First-principles data

When Al1 S4 Sr1 V1 in P4/nbm is calculated with HSE06 hybrid DFT, the formation energy is -1.58 eV per atom.